DFT results

cyclo[C(CHCH)CHCHCHCH]* + O* → cyclo[C(CHC)CHCHCHCH]* + OH* on Mo(110) by optB88-vdW//rev-vdW-DF2 (remark: the same calculation in rev-vdW-DF2 missed its lab check) -> transition-state energy relative to the separately adsorbed reactants 1.33 eV
MoBr4(a) + H(a) → MoBr3(a) + HBr(a) on tetragonal MoSi2(112) (Si-terminated) by rev-vdW-DF2 (remark: this method missed its lab check; only an estimate, as no saddle converged; further bonds break past the saddle) -> transition-state energy relative to the separately adsorbed reactants 1.37 eV
reaction Ir(acac)* + H* → Ir* + Hacac* on Ir(211), Hacac: acetylacetone (enol), acac: acetylacetonate by rev-vdW-DF2 (remark: this method missed its lab check; a much lower path may exist; DFT didn't follow the whole path) -> transition-state energy relative to the separately adsorbed reactants 1.24 eV
H2* + O* → OH* + H* on Ru(10-11) by r2SCAN+rVV10//rev-vdW-DF2 (remark: the same calculation in rev-vdW-DF2 missed its lab check) -> transition-state energy relative to the separately adsorbed reactants 1.09 eV
surface step TiCl4* + AlH3* → AlH3Cl* + TiCl3* on the aluminum-terminated (110) face of Al3Ti by optB88-vdW//rev-vdW-DF2 (remark: the same calculation in rev-vdW-DF2 missed its lab check) -> transition-state energy relative to the separately adsorbed reactants 0.66 eV
TiF4* + H* reaction yielding TiF3* + HF* on the Si-terminated (021) face of TiSi2 in the C49 structure (axis convention a < c < b) by RPBE//rev-vdW-DF2 (remark: only an estimate, as no saddle converged) -> transition-state energy relative to the separately adsorbed reactants 1.96 eV
reaction Sc(N(CH3)2)3* + H* → Sc(N(CH3)2)2* + HN(CH3)2* on Al/Sc-terminated Al3Sc(111) by optB88-vdW//rev-vdW-DF2 (remark: the same calculation in rev-vdW-DF2 missed its lab check; the saddle is only one stage's, and another may be higher; DFT didn't follow the whole path) -> transition-state energy relative to the separately adsorbed reactants 1.10 eV
surface reaction Rh(CH2CHCH2)2(ads) + O(ads) → Rh(CH2CHCH2)(ads) + CH2CHCH2O(ads) on Rh(111) by RPBE//rev-vdW-DF2 (remark: only an estimate, as no saddle converged) -> transition-state energy relative to the separately adsorbed reactants 1.26 eV
the reaction iPr-amd* + H2O* → HiPr-amd* + OH* on Co(0001), HiPr-amd: N,N'-diisopropylacetamidine, iPr-amd: N,N'-diisopropylacetamidinate by optB88-vdW//rev-vdW-DF2 (remark: the same calculation in rev-vdW-DF2 missed its lab check) -> transition-state energy relative to the separately adsorbed reactants 0.34 eV
adsorbed Mo(OH)Cl4 + adsorbed H → adsorbed MoCl4 + adsorbed H2O on Si-terminated Mo3Si(110) by optB88-vdW//rev-vdW-DF2 (remark: the same calculation in rev-vdW-DF2 missed its lab check; only an estimate, as no saddle converged; further bonds break past the saddle) -> transition-state energy relative to the separately adsorbed reactants 1.25 eV
surface reaction NH3(ads) + I(ads) → NH2(ads) + HI(ads) on Cu(111) by optB88-vdW//rev-vdW-DF2 (remark: the same calculation in rev-vdW-DF2 missed its lab check; only an estimate, as no saddle converged) -> transition-state energy relative to the separately adsorbed reactants 2.13 eV
reaction SiH4* + I* → SiH3* + HI* on Si-terminated ZrSi2(021) (axes c < a < b) by optB88-vdW//rev-vdW-DF2 (remark: the same calculation in rev-vdW-DF2 missed its lab check) -> transition-state energy relative to the separately adsorbed reactants 1.66 eV
the reaction AlH3Cl* + CoCl* → AlH2Cl* + CoHCl* on Al/Co-terminated CoAl(110) by optB88-vdW//rev-vdW-DF2 (remark: the same calculation in rev-vdW-DF2 missed its lab check; the program warned about an electronic state) -> transition-state energy relative to the separately adsorbed reactants 1.43 eV